First-principles data

Calculations on a pair of neutral Rb and Bi atoms in vacuum (lowest-energy spin-unrestricted solution found) with scalar-relativistic r2SCAN yield a mean-square total spin ⟨S²⟩ at a distance of 2.4 Å of 2.01, a mean-square total spin ⟨S²⟩ at a distance of 2.6 Å of 2.01, a mean-square total spin ⟨S²⟩ at a distance of 2.8 Å of 2.01 and a mean-square total spin ⟨S²⟩ at a distance of 3 Å of 2.02. With scalar-relativistic r2SCAN, we obtain for a pair of neutral As and Mo atoms in vacuum (lowest-energy spin-unrestricted solution found) a mean-square total spin ⟨S²⟩ at a distance of 0.3 Å of 0.75, a mean-square total spin ⟨S²⟩ at a distance of 0.35 Å of 0.75, a mean-square total spin ⟨S²⟩ at a distance of 0.4 Å of 0.75, a mean-square total spin ⟨S²⟩ at a distance of 0.45 Å of 3.76, a mean-square total spin ⟨S²⟩ at a distance of 0.5 Å of 0.75 and a mean-square total spin ⟨S²⟩ at a distance of 0.6 Å of 0.75. Calculations on a pair of neutral Be and Pd atoms in vacuum (lowest-energy spin-unrestricted solution found) with scalar-relativistic r2SCAN yield a mean-square total spin ⟨S²⟩ at a distance of 0.9 Å of 0.00, a mean-square total spin ⟨S²⟩ at a distance of 1 Å of 0.00, a mean-square total spin ⟨S²⟩ at a distance of 1.1 Å of 0.00, a mean-square total spin ⟨S²⟩ at a distance of 1.2 Å of 0.00, a mean-square total spin ⟨S²⟩ at a distance of 1.3 Å of 0.00 and a mean-square total spin ⟨S²⟩ at a distance of 1.4 Å of 0.00. Calculations on an isolated pair of neutral Ni and Te atoms (lowest electronic state found, spin-unrestricted) with scalar-relativistic r2SCAN yield a mean-square total spin ⟨S²⟩ at a distance of 2.2 Å of 2.02. Calculations on an isolated pair of neutral Ge and Lu atoms (lowest electronic state found, spin-unrestricted) with scalar-relativistic r2SCAN yield a mean-square total spin ⟨S²⟩ at a distance of 2.4 Å of 3.83. With scalar-relativistic r2SCAN, we obtain for a pair of neutral P and Zn atoms in vacuum (lowest-energy spin-unrestricted solution found) a mean-square total spin ⟨S²⟩ at a distance of 1.1 Å of 0.76, a mean-square total spin ⟨S²⟩ at a distance of 1.2 Å of 0.76, a mean-square total spin ⟨S²⟩ at a distance of 1.3 Å of 0.76, a mean-square total spin ⟨S²⟩ at a distance of 1.4 Å of 0.76, a mean-square total spin ⟨S²⟩ at a distance of 1.5 Å of 0.76 and a mean-square total spin ⟨S²⟩ at a distance of 1.6 Å of 0.76. With scalar-relativistic r2SCAN, we obtain for a pair of neutral Ba and Ta atoms in vacuum (lowest-energy spin-unrestricted solution found) a mean-square total spin ⟨S²⟩ at a distance of 1.5 Å of 3.76, a mean-square total spin ⟨S²⟩ at a distance of 1.6 Å of 3.77, a mean-square total spin ⟨S²⟩ at a distance of 1.8 Å of 3.78, a mean-square total spin ⟨S²⟩ at a distance of 2 Å of 8.79, a mean-square total spin ⟨S²⟩ at a distance of 2.2 Å of 8.81 and a mean-square total spin ⟨S²⟩ at a distance of 2.4 Å of 8.82. With scalar-relativistic r2SCAN, we obtain for a pair of neutral Co and Re atoms in vacuum (lowest-energy spin-unrestricted solution found) a mean-square total spin ⟨S²⟩ at a distance of 0.3 Å of 2.01, a mean-square total spin ⟨S²⟩ at a distance of 0.35 Å of 2.01, a mean-square total spin ⟨S²⟩ at a distance of 0.4 Å of 2.01, a mean-square total spin ⟨S²⟩ at a distance of 0.45 Å of 2.01, a mean-square total spin ⟨S²⟩ at a distance of 0.5 Å of 2.03 and a mean-square total spin ⟨S²⟩ at a distance of 0.6 Å of 6.01. Calculations on a pair of neutral Kr and Hg atoms in vacuum (lowest-energy spin-unrestricted solution found) with scalar-relativistic r2SCAN yield a mean-square total spin ⟨S²⟩ at a distance of 2.4 Å of 0.00, a mean-square total spin ⟨S²⟩ at a distance of 2.6 Å of 0.00, a mean-square total spin ⟨S²⟩ at a distance of 2.8 Å of 0.00, a mean-square total spin ⟨S²⟩ at a distance of 3 Å of 0.00, a mean-square total spin ⟨S²⟩ at a distance of 3.25 Å of 0.00 and a mean-square total spin ⟨S²⟩ at a distance of 3.5 Å of 0.00. Calculations on an isolated pair of neutral Ag atoms (lowest electronic state found, spin-unrestricted) with scalar-relativistic r2SCAN yield a mean-square total spin ⟨S²⟩ at a distance of 2.4 Å of 0.00. With scalar-relativistic r2SCAN, we obtain for a pair of neutral Rb and La atoms in vacuum (lowest-energy spin-unrestricted solution found) a mean-square total spin ⟨S²⟩ at a distance of 1.4 Å of 6.01, a mean-square total spin ⟨S²⟩ at a distance of 1.5 Å of 1.01, a mean-square total spin ⟨S²⟩ at a distance of 1.6 Å of 1.01, a mean-square total spin ⟨S²⟩ at a distance of 1.8 Å of 2.28, a mean-square total spin ⟨S²⟩ at a distance of 2 Å of 2.26 and a mean-square total spin ⟨S²⟩ at a distance of 2.2 Å of 2.04. With scalar-relativistic r2SCAN, we obtain for an isolated pair of neutral Mo and Xe atoms (lowest electronic state found, spin-unrestricted) a mean-square total spin ⟨S²⟩ at a distance of 0.35 Å of 0.00, a mean-square total spin ⟨S²⟩ at a distance of 0.4 Å of 2.01, a mean-square total spin ⟨S²⟩ at a distance of 0.45 Å of 6.01, a mean-square total spin ⟨S²⟩ at a distance of 0.5 Å of 6.01, a mean-square total spin ⟨S²⟩ at a distance of 0.6 Å of 2.01 and a mean-square total spin ⟨S²⟩ at a distance of 0.7 Å of 2.03.